Calculated properties

Sr2NiRuO6 [P4/mbm] by r²SCAN => ΔH_f -2.00 eV atom⁻¹
Sr4ZnBeIr2O12 [P-1] by r²SCAN => density 7.05 g/cc, atomization energy per atom 5.10 eV atom⁻¹
AlAsMn4V2 [P4/mmm, #123] by r²SCAN => density 6.23 g/cc, energy above the lowest-energy combination of other phases 105 meV per atom, atomization energy per atom 3.85 eV atom⁻¹, N(E_F) 0.43 per eV per atom
Tm2CO [C2/c] by r²SCAN (remark: 4f moments left out) => magnetic moment per atom 0.00 μB per atom